First-principles data

r2SCAN predicts that Sc2Ni5B4 (C2) has a permittivity at 633 nm (ε1) of -2.1 and a permittivity at 633 nm (ε2) of 21.
r²SCAN+rVV10 gives La2SbS (R-3m) a permittivity at 633 nm (ε1) of 5.9 and a permittivity at 633 nm (ε2) of 5.3.
r2SCAN gives MgPdPtIn (F-43m) a permittivity at 633 nm (ε1) of -8.4 and a permittivity at 633 nm (ε2) of 5.5.
r²SCAN+rVV10 predicts that Ba3Cu2Zn2Sb4 (P-3m1) has a permittivity at 633 nm (ε1) of 13 and a permittivity at 633 nm (ε2) of 19.
r2SCAN predicts that Pu3Al (Pm-3m) has a permittivity at 633 nm (ε1) of -4.9 and a permittivity at 633 nm (ε2) of 27.
r2SCAN predicts that TaPd12In3 (P4/mmm) has a permittivity at 633 nm (ε1) of -12 and a permittivity at 633 nm (ε2) of 36.
r2SCAN predicts that TiTaB (Cmcm) has a permittivity at 633 nm (ε1) of 7.1 and a permittivity at 633 nm (ε2) of 18.
r2SCAN gives TaCoRh (P63/mmc) a permittivity at 633 nm (ε1) of 8.5 and a permittivity at 633 nm (ε2) of 31.
r2SCAN gives LaAg2Sn (Fm-3m) a permittivity at 633 nm (ε1) of -7.0 and a permittivity at 633 nm (ε2) of 17.
r2SCAN predicts that Y2CuAu3Al4 (P-4m2) has a permittivity at 633 nm (ε1) of -6.8 and a permittivity at 633 nm (ε2) of 8.9.
r2SCAN predicts that Zr3Ti3GeSi2 (P-62m) has a permittivity at 633 nm (ε1) of -5.5 and a permittivity at 633 nm (ε2) of 18.
r2SCAN predicts that Pd12AgBi3 (P4/mmm) has a permittivity at 633 nm (ε1) of -6.8 and a permittivity at 633 nm (ε2) of 36.
r2SCAN gives TiPt2Au (Pmmn) a permittivity at 633 nm (ε1) of 6.3 and a permittivity at 633 nm (ε2) of 33.
r2SCAN predicts that ordered HfPdAuIn0.5Al0.5 (P-4m2) has a permittivity at 633 nm (ε1) of -2.7 and a permittivity at 633 nm (ε2) of 13.
r2SCAN gives CaSc3Pd4 (R-3m) a permittivity at 633 nm (ε1) of -5.8 and a permittivity at 633 nm (ε2) of 7.2.
r2SCAN gives Ag5Zn2Al2 (P-1) a permittivity at 633 nm (ε1) of -13 and a permittivity at 633 nm (ε2) of 20.
r2SCAN predicts that La4MgRu (F-43m) has a permittivity at 633 nm (ε1) of -9.0 and a permittivity at 633 nm (ε2) of 22.
r2SCAN gives Am2Ta2O7 (Fd-3m) a permittivity at 633 nm (ε1) of 2.7 and a permittivity at 633 nm (ε2) of 1.0.
r2SCAN gives Ca2PtCu4Ge3 (P-4m2) a permittivity at 633 nm (ε1) of -12 and a permittivity at 633 nm (ε2) of 13.
r2SCAN gives Sc6Si2BiSe3 (C2/m) a permittivity at 633 nm (ε1) of 4.3 and a permittivity at 633 nm (ε2) of 14.
r2SCAN predicts that SrScMgPt2 (I-4m2) has a permittivity at 633 nm (ε1) of -1.3 and a permittivity at 633 nm (ε2) of 12.
r2SCAN gives Sc5Al2Bi (I4/mcm) a permittivity at 633 nm (ε1) of -2.1 and a permittivity at 633 nm (ε2) of 15.
r2SCAN gives Mg4Ga5Sn (P4/mmm) a permittivity at 633 nm (ε1) of -34 and a permittivity at 633 nm (ε2) of 24.
r²SCAN+rVV10 gives SrVP (P4/nmm) a permittivity at 633 nm (ε1) of 4.7 and a permittivity at 633 nm (ε2) of 12.